With DFT-PBEsol, we obtain for CuAu-ordered CuInSe2 ((001)-plane biaxial strain: +2%, cell clamped out of plane) an energy relative to the unstrained structure of 7.445 meV atom⁻¹ and an average in-plane stress (tensile positive) of 2.482 GPa.